Computed values

Calculations on Hf-site Rh (Rh$_{Hf}$) in ordered Hf$_{0.5}$Zr$_{0.5}$O$_2$ (space group Pc, #7) (net magnetization 1 μB (q = -4), 0 μB (q = -5), metastable geometry for q = -4) with HSE06 (remark: it has rearranged away from the named sites; one charge is never the lowest (negative U)) yield a transition level (4-/5-) above E$_v$ of 4.59 eV and a transition level (4-/5-) below E$_c$ of 1.02 eV.